With HISS, we obtain for cubic HfFe₂Al (space group Fm3̄m, #225) (+1% [110] uniaxial strain) a density of states within about 0.2 eV of the Fermi energy of 0.384 states/eV per atom, a spin polarisation of the electronic states near the Fermi level of -99.09 % and a largest atomic spin magnetic moment of 0.690 μ_B. With r2SCAN, we obtain for TaCu3 (space group Fm-3m) a V/N of 13.0 Å^3/atom. Calculations on monoclinic Sc₄Ni₆SnGe₃ (space group Pm, #6) (under 1.5 GPa pressure) with r2SCAN yield a V/N of 15.1 Å^3/atom. With PET-MAD-S 1.6 (machine-learned potential), we obtain for hexagonal SrCaPt₆Al₄ (space group P6/mmm, #191) a min. optical phonon freq. at Γ (imag. as negative) of 55.25 cm⁻¹.